Simulation summary

r2SCAN+U predicts that CoO6OsPb (space group P312) has an effective mass of conduction electrons within the a–b plane of 1.8 m_e and an effective electron mass in the c direction of 0.39 m_e.

r²SCAN gives B4Mn5Sc2 (space group Fmmm) a σ_abs/V for a small spherical nanoparticle in water at λ = 400–700 nm of 15 μm²/μm³ and a σ_abs/V for a small spherical nanoparticle in water at λ = 700–1350 nm of 4.7 μm²/μm³.

r²SCAN predicts that AlGa2Ti3 (space group C2/c) has an electric field gradient V_zz at Ga of 5.66 ×10²¹ V/m², an electric field gradient asymmetry η at the gallium nucleus of 0.56, a Ga NQCC (absolute value) of 23.4 MHz, a highest Ga NQR frequency of 12.3 MHz, an electric field gradient V_zz at Al of 2.15 ×10²¹ V/m² and an electric field gradient asymmetry η at the aluminum nucleus of 0.21.

r2SCAN+rVV10 predicts that C15H22O3 (space group P1) has a carbon 2p occupation number per atom of 2.8, a centre of gravity of the occupied C 2p states with respect to the top of the valence band of -4.89 eV, a hydrogen 1s occupation number per atom of 0.6, a centre of gravity of the occupied H 1s states with respect to the top of the valence band of -5.28 eV, an oxygen 2p occupation number per atom of 4.6 and a centre of gravity of the occupied O 2p states with respect to the top of the valence band of -4.64 eV.